DFT results

Crystal & System & Method & La Bader charge [e] & Total ligand charge from Bader analysis [e] & Outward atomic displacement of La [Å] & Smallest bond length linking the lanthanum atom to the surface [Å] & Residual coordination number of the La atom to the surface \\
\hline
LaCl₃(101̄0) surface & top La atom (originally bonded to 8 Cl) carrying 2 CF3COO (the surface has 2 Cl fewer), A = 1.96 nm² per surface cell & r²SCAN+rVV10 & 2.21 & -1.54 & 0.01 & 2.91 & 6 \\